ωB97X-D3(BJ) predicts that gaseous SnH3Ph⁻ (doublet, anion of: trihydrido(phenyl)tin) (remark: the ion is at best metastable) has a largest H–Sn–H bond angle of 167 deg.